Calculated properties

A vacancy on the O sublattice adjacent to a La substitutional on Zr in hafnium zirconium oxide HfZrO4 (Pc, no. 7) (O position, neighbour shell 1 Hf + 2 Zr averaging 2.11 Å, spin moment 0 μB at q = +1, 1 μB at q = 0) was studied in HSE06 + one-dimensional multiphonon theory (remark: from an extrapolated curve; near or past the s-wave limit, so it only shows fast capture; such values missed their lab check badly, and real capture can be far faster), where its direct multiphonon capture cross-section at 300 K (electron capture at charge +1) equals 1.3e-14 cm², its direct multiphonon capture cross-section at 150 K (electron capture at charge +1) equals 1.5e-14 cm², its direct multiphonon capture cross-section at 450 K (electron capture at charge +1) equals 1.2e-14 cm², its direct multiphonon capture coefficient at 300 K (electron capture at charge +1) equals 1.1e-07 cm³/s and its activation energy of the capture cross-section near 300 K (electron capture at charge +1) equals 0.00 eV.

Cu(cod) adsorbed on Al/Cu-terminated θ-CuAl2(101) (cod: 1,5-cyclooctadiene) was studied in rev-vdW-DF2, where its net Bader charge on the adsorbate equals -0.58 e, its work function change on adsorption (one adsorbate per 1.41 nm²) equals -0.79 eV and its highest harmonic wavenumber of the adsorbate equals 3036 cm-1.

La on Hf's site next to Si on Hf's site in HfSiO4 (I41/amd) (in its lowest form at each charge) was studied in r2SCAN (remark: the pair may not be bound; not checked against measurements), where its lowest principal value of the elastic dipole (positive if it expands the crystal) (charge -3, Fermi level at the valence band top) equals 39.4 eV, its middle principal value of the elastic dipole (positive if it expands the crystal) (charge -3, Fermi level at the valence band top) equals 43.6 eV and its highest principal value of the elastic dipole (positive if it expands the crystal) (charge -3, Fermi level at the valence band top) equals 47.8 eV.

Within HSE06, Pd on Zr's site in monoclinic ZrO2 (P21/c) (charge -3, spin 1/2, about C1 symmetry, nucleus: O with 4 Zr at 2.10 to 2.31 Å, 4.59 Å from the atom with the most spin) is found to have an isotropic ¹⁷O hyperfine coupling a of -2.87 MHz, an axial ¹⁷O hyperfine coupling b (A∥ = a + 2b) of -0.77 MHz, a quadrupole coupling eQVzz/h of ¹⁷O of -0.76 MHz, a field-gradient asymmetry η of 0.18, a net spin on the atom (in its Voronoi cell) of 0.005 electrons and a net p spin on the atom (in its PAW sphere) of 0.003 electrons.

Within optB88-vdW on rev-vdW-DF2 geometries, an ordered monolayer of the carboxylic acid C12H22O2 (R-COOH → RCOO* + ½ H2, R = undec-10-enyl) on Ir(111) (clean surface) (4.49 molecules/nm², 2 per cell) (remark: not checked against measurements; noisy by about 0.05 eV) is found to have a work function of the uncoated surface of 5.77 eV.

Within r2SCAN+rVV10//rev-vdW-DF2, the sublimation 1/2 Ce2(OtBu)8(s) → CeC16H36O4(g) (molecular solid crystallizing in P21/c, primitive cell containing 2 formula units) (remark: the same calculation in rev-vdW-DF2 missed its lab check on differences between like compounds) is found to have a static sublimation energy (no vibrations) of 168.6 kJ/mol and a sublimation enthalpy at 298 K of 162.6 kJ/mol.

Within r2SCAN, an O atom (bonded to 1 In, 2 Ga and 1 Zn at 1.83 to 2.42 Å) in amorphous In-Ga-Zn oxide (In:Ga:Zn = 2:3:1) (defect-free, quenched sample 7) (remark: such values missed their lab check; a learned potential made the glass) is found to have a quadrupole coupling C_Q of ¹⁷O of 4.24 MHz and a field-gradient asymmetry η of 0.61.

Within r2SCAN+rVV10, the reaction Al-O + CH3OH → Al-OCH3 + H-O of one molecule with one Al-O bond in glassy LaAlO3 (product, representative 1.72 Å bond, attacked Al with 4 O neighbours, leaving O with 1 Al + 2 La neighbours at 127° and 127° to the bond) (remark: a learned potential made the glass; other bonds change too; the molecule splits at another bond first; the attacked bond doesn't fully break) is found to have a Bader charge of the attacked Al of 2.50 e, a Bader charge of the leaving O of -1.44 e, a Bader charge of the molecule's O of -1.34 e and a Bader charge of the transferred H of 0.58 e.

Within HSE06, a Ti substitutional on Hf adjacent to a Ca substitutional on Hf in monoclinic HfO2 (most stable geometry for each charge state) (remark: the pair may not be bound; the supercell may bias an open shell's anisotropy; not checked against measurements) is found to have a change in formation energy at a hydrostatic volume change of -1.5% (charge -3, Fermi level at the valence band top) of 199 meV, a change in formation energy at a hydrostatic volume change of +1.5% (charge -3, Fermi level at the valence band top) of -160 meV, a change in formation energy at -2% biaxial strain in the (001) plane (charge -3, Fermi level at the valence band top) of 499 meV, a change in formation energy at +2% biaxial strain in the (001) plane (charge -3, Fermi level at the valence band top) of -419 meV, a change in formation energy at -1% strain under uniaxial stress along [100] (charge -3, Fermi level at the valence band top) of 162 meV and a change in formation energy at +1% strain under uniaxial stress along [100] (charge -3, Fermi level at the valence band top) of -162 meV.

Se on a lattice site adjacent to Bi on a lattice site in Si (charge 0, spin 1/2, about C3v symmetry, nucleus: Si with 4 Si at 2.36 Å, 4.45 Å from the atom with the most spin, mean of 3 alike) was studied in DD-PBE0 on HSE06 geometries (remark: probably depends on the cell's size), where its net spin on the atom (in its Voronoi cell) equals 0.002 electrons.

Within r2SCAN, an O atom (bonded to 1 In and 2 Ga; 3.92 Å from the defect) at an O vacancy holding one H (charge +1; as H on metal; the missing O was bonded to 1 In and 3 Ga; nearest metals Ga at 1.9 Å, Ga at 2.1 Å, Ga at 2.5 Å, In at 2.5 Å and Ga at 3.2 Å) in amorphous phase of In-Ga-Zn-O with 1:4:1 cation stoichiometry (remark: such values missed their lab check; a learned potential made the glass) is found to have a quadrupole coupling C_Q of ¹⁷O of 4.08 MHz and a field-gradient asymmetry η of 0.75.

An N atom (in F2HN, which has no bond to the surface; bonded to H and 2 F; donating an H bond to N) of reacted NF3 (split into F2HN (with H from the slab, with no bond to the surface) and F (on Ti)) on (111) face of TiN with NH filling all positions of the missing next nitrogen layer (surface concentration Γ = 1.08 nm⁻²) was studied in r2SCAN+rVV10 (remark: an idealized termination; other products may be lower), where its bond length N-H equals 1.05 Å, its shortest bond length N-F equals 1.41 Å, its longest bond length N-F equals 1.42 Å, its hydrogen-bond length from H to its acceptor (donated to N) equals 1.94 Å and its height above the adsorbate-free surface's top heavy atom equals 2.8 Å.

Within HSE06, a near-interface Ge DB (three Ge back bonds) with extra F in GeO2/Ge(001) (1.5 angstroms inside the germanium from interface 2) (remark: one site in one model; the site was built around H, so may be tight; a lower structure may be missing; not checked against measurements) is found to have a binding energy (positive if bound) relative to interstitial F 7.5 Å into the Ge (Fermi level at the VBM of Ge) of 2.11 eV, a binding energy (positive if bound) relative to interstitial F 7.5 Å into the Ge (Fermi level at mid-gap of Ge) of 1.68 eV and a binding energy (positive if bound) relative to interstitial F 7.5 Å into the Ge (Fermi level at the CBM of Ge) of 1.01 eV.

An O atom (bonded to 1 In, 1 Ga and 2 Zn at 1.83 to 2.29 Å) in amorphous phase of In-Ga-Zn-O with 3:2:1 cation stoichiometry (melt-quench model no. 3, without defects) was studied in r2SCAN (remark: such values missed their lab check; a learned potential made the glass), where its quadrupole coupling C_Q of ¹⁷O equals -2.65 MHz and its field-gradient asymmetry η equals 0.30.

gaseous MnCp(CO)(NCMe)⁻ (quartet, rearranged, anion of: (acetonitrile)(carbonyl)(cyclopentadienyl)manganese) was studied in ωB97X-D3(BJ) (remark: a ground state's spin is unsure), where its Hirshfeld charge on the Mn atom equals 0.18 e and its Hirshfeld spin population on the Mn atom equals 3.35.

Within r2SCAN, Cu diffusion along the coincidence interface of Ru(0001) with Si-terminated 3C-SiC(111) (4:3 lattice match, 30° rotation, strains of 1.4% and 1.4% in SiC) (remark: this method missed its lab check; an idealized interface; metastable, as the host can rebuild around the defect) is found to have an energy of the Cu interstitial or interstitialcy above the most stable state of Cu there of 2.91 eV.

Mo(CO)6 adsorbed on bare GaAs(110) (coverage 0.74 per nm², intact) was studied in r2SCAN+rVV10, where its net Bader charge on the adsorbate equals -0.07 e and its vacuum level shift on adsorption equals -0.35 eV.

Within RPBE//rev-vdW-DF2, the reaction Ru(EtCp)2* → Ru(cyclo[C(CHCH3)CHCHCHCH])(EtCp)* + H* on Al-terminated RuAl(100) precovered with 1.9 CH3CH(CH2)CH3 per nm² (supercell area of 1.61 nm²) (remark: any barrier to entering the layer is left out) is found to have an energy of the transition state relative to the gas-phase reactant of 1.86 eV.

Within r2SCAN ΔSCF, an In atom (with a share of the trapped electrons; neighbours O at 2.16, 2.19 and 2.40 Å; H at 2.00 Å; nearest metal In at 2.84 Å; 1.63 Å from the defect) at an O vacancy holding one H (charge -1; as H on metal; the missing O was bonded to 3 In and 1 Zn; nearest metals In at 1.6 Å, In at 2.0 Å, Zn at 2.3 Å, In at 2.7 Å and In at 3.6 Å) in a-InZnO (In:Zn = 1:3) (remark: not checked against measurements; a learned potential made the glass; it may ionize in a larger cell; metals trap two of the electrons, and in HSE06 such forms are almost never as stable as charge +1; without the cell's charged background, about 0.2 eV higher per unit of positive charge) is found to have a core-level In 3d binding-energy shift (relative to its element's mean in the defect-free film) of -0.52 eV.

Within r2SCAN+rVV10, a 4-atom Mn cluster on bare C54-TiSi2(001) (lowest form found, unreacted with the surface) (remark: this method missed its lab check; rests on an intact structure that is metastable against reacting with the surface; its magnetic state differs between methods; the thin slab distorts; the surface is metastable, as it has a lower form) is found to have a binding energy per atom against isolated adatoms (positive if bound) of 0.49 eV, an energy to detach one atom as an isolated adatom of 0.46 eV, a binding energy per atom against free atoms (positive if bound) of 2.98 eV and an energy to split into adsorbed clusters of 2 and 2 atoms of 0.51 eV.

Within DD-PBE0 on HSE06 geometries, a Zn substitutional on Sn adjacent to a N substitutional on O in cassiterite (SnO2) (charge +2, spin 1/2, about C1 symmetry, nucleus: Sn with 6 O at 2.02 to 2.14 Å, 3.18 Å from the atom with the most spin) is found to have a net spin on the atom (in its Voronoi cell) of 0.000 electrons.

Within ωB97M-V//ωB97X-D3(BJ), the gas-phase dissociation TeH(NEt2)⁻ (in loosely held pieces) → TeH⁻ + NEt2 (remark: not checked against measurements) is found to have a dissociation energy at 0 K of 0.35 eV.

Within r2SCAN+rVV10, a single Mo adatom on Pt(111) under 3% of biaxial compression (remark: not checked against measurements; functionals disagree on its spin) is found to have a hopping diffusion barrier in the easiest direction of 0.121 eV.

the protonolysis reaction MoOCl3(g) + HCOOH(g) → MoO(HCOO)Cl2(g) + HCl(g) was studied in CCSD(T)//ωB97X-D3(BJ) (remark: the same calculation in ωB97M-V missed its lab check on activation energies; its basis overbinds saddles with such heavy atoms, so the barrier is probably too low), where its activation enthalpy at 298 K (from separated reactants, doublet path) equals -13.9 kJ/mol.

Within r2SCAN+rVV10, hydroxylated α-Al2O3(1-102), with 4.1 terminal OH and 4.1 bridging OH per nm², after adsorbing 3.3 HCl per nm² (1.22 nm² supercell) (remark: from a provisional projection; the starting surface has a lower form) is found to have a mean Cl-Al ICOHP (added Cl bonded to 1 Al) of -5.14 eV and a mean Cl-Al bond order ICOBI (added Cl bonded to 1 Al) of 0.55.

Within r2SCAN+rVV10, the reaction As-Se + HF → As-F + H-Se of one molecule with one As-Se bond in glassy As2Se3 (pristine network before the molecule arrives, at one representative 2.4 Å bond from the attacked As in its AsSe3 unit to the leaving Se, which bridges 2 As at 100°) (remark: a learned potential made the glass) is found to have a Bader charge of the attacked As of 0.49 e and a Bader charge of the leaving Se of -0.32 e.

Interstitial Ru in cubic Y2O3 (Ia-3) (in the lowest form on its migration path) was studied in r2SCAN (remark: not checked against measurements), where its relaxation volume (charge +1, Fermi level at the valence band top) equals 8.0 Å³ and its relaxation volume (charge +1, Fermi level at the conduction band bottom) equals 12.4 Å³.

a substitutional fluorine impurity (F_O) in amorphous In-Ga-Zn-O of composition In:Ga:Zn = 3:1:2 (at an O site with original In–O bond lengths of 2.07, 2.13 and 2.15 Å) was studied in DD-PBE0 (remark: a learned potential made the glass; not checked against measurements; one site in one model; includes a lasting rearrangement of the glass), where its Fermi level, counted upwards from the conduction band minimum, at which the ion takes two electrons and parts into a neutral O vacancy and a distant ion (charge +1) equals 0.63 eV.

Within PBEsol, the band of the torsion of OH bonded to Si (one mode per cell) at the reacting site after the step O-HfI3* + H → O-HfI2* + HI (earlier: HfI4 binds at O-H and loses I as HI) on α-cristobalite SiO2(101) slab bearing 4.9 single silanols (≡Si-OH) per square nanometer of surface (1.6 nm² surface cell) (remark: such values missed their lab check in r2SCAN+rVV10; the product may have lower forms) is found to have a harmonic wavenumber of 461 cm-1.

Within r2SCAN, an O atom (bonded to 3 In; 2.70 Å from the defect) at an O vacancy holding one H (charge -1; as H on metal; the missing O was bonded to 4 In; nearest metals In at 1.7 Å, In at 2.3 Å, In at 2.4 Å, In at 2.7 Å and In at 3.2 Å) in amorphous In-Ga oxide (In:Ga = 3:1) (remark: not checked against measurements; a learned potential made the glass; it may ionize in a larger cell; metals trap two of the electrons, and in HSE06 such forms are almost never as stable as charge +1; without the cell's charged background, about 0.2 eV higher per unit of positive charge; with the core hole its sign may differ) is found to have an initial-state O 1s binding-energy shift (relative to its element's mean in the defect-free film) of -0.34 eV and an initial-state O 1s binding-energy shift (relative to the same atom without the defect) of 0.11 eV.

Within PBEsol ΔSCF on r2SCAN+rVV10 geometries, a surface Ta atom (bonded to 5 N, and to F of the adsorbate; 0.5 Å below the adsorbate-free surface's top heavy atom; one of 2 alike) beside reacted CF2 (split into C (on N and Ta) and 2 × F (on Ta)) on clean, distorted cubic TaN(100) surface (surface concentration Γ = 0.65 nm⁻²) (remark: its lab check passed, but had no case like this; the thin slab distorts; the surface is metastable, as it has a lower form; the slab is probably too thin, so it may be 0.4 eV off; other products may be lower) is found to have a core-level Ta 4f7/2 binding-energy shift (relative to the substrate's own line) of 0.23 eV.

Within harmonic transition-state theory on RPBE//rev-vdW-DF2, the reaction AlH3(N(CH3)3)* → AlH3* + N(CH3)3* on Al-terminated Al3Ta(110) precovered with 7.2 Br per nm² (supercell area of 1.4 nm²) (remark: the surface itself rearranges; the layer has a lower arrangement that the search missed; may include a further rebuilding of the surface; the saddle is mainly another motion than the bond's breaking; may be too fast, as any rise to the separated fragments isn't counted; the reactant is unbound in this method, so this means little) is found to have a log10 of the forward rate constant in s⁻¹ (200 °C) of 7.0, a log10 of the forward rate constant in s⁻¹ (300 °C) of 8.1 and a log10 of the forward rate constant in s⁻¹ (400 °C) of 8.8.